Within r2SCAN, the (0001) surface of NbMo6 (R-3m) (12.7 Å film) is found to have a work function of 4.00 eV.

Within HSE06, a (010)-oriented slab of CuPdCa₃ (roughly 8 angstroms thick, using the ordered phase's crystallographic axes, outermost calcium atoms replaced by barium) (remark: doubtful: this k-mesh is coarse for a metal) is found to have a work function of 2.51 eV.

A (100)-oriented slab of MnYSiN (roughly 7 angstroms thick, using the ordered phase's crystallographic axes, outermost manganese atoms replaced by nickel) was studied in HSE06 (remark: doubtful), where its work function equals 3.38 eV.

the (100) AlInAsSb surface (Pmmn) (22.5-Å-thick slab) was studied in r2SCAN, where its work function equals 4.21 eV.

A sheet of ZrNb2Te6 (C2/m) (1 layer) was studied in r2SCAN+D3(BJ), where its work function equals 4.81 eV.

the (11-20) GaCu₂NiSc₄ surface (R-3m) (9.1-Å-thick slab) was studied in r2SCAN+rVV10, where its work function equals 3.69 eV.

Within LDA, the (100) Al₂Rh₂Ca surface (P4/nmm) (6.4-Å-thick slab) is found to have a work function of 3.89 eV.

Within r2SCAN+SOC, the (100) Ga₂AuPd₂ surface (P4/mbm) (10.7-Å-thick slab) is found to have a work function of 4.86 eV.

Within HSE06, the (001) AlTaB surface (Cmcm) (4.6-Å-thick slab) is found to have a work function of 4.15 eV.

the (11-20) Ga₂CuPt₄La surface (R-3m) (10.6-Å-thick slab) was studied in rev-vdW-DF2, where its work function equals 4.65 eV.

Within r2SCAN, the (11-20) TcCs₂F₆ surface (P-3m1) (6.2-Å-thick slab) is found to have a work function of 3.77 eV.

the (11-20) IrB₃ surface (P-6m2) (4.4-Å-thick slab) was studied in HSE06, where its work function equals 5.36 eV.

Within r2SCAN, a 2D sheet of NiCo₃O₈ (R-3m) (thickness of 2 layers) is found to have a work function of 8.10 eV.

Within rSCAN, the (010) surface of CrAs2 (Cmc21) (17.0 Å film) is found to have a work function of 5.00 eV.

A (001)-oriented slab of ZrS₂ (ca. 13 Å thick, outermost sulfur exchanged for selenium) was studied in PBEsol, where its work function equals 5.50 eV.

Within HSE12s, the (010) InNb₂Ti₂ surface (C2/m) (11.1-Å-thick slab) is found to have a work function of 4.10 eV.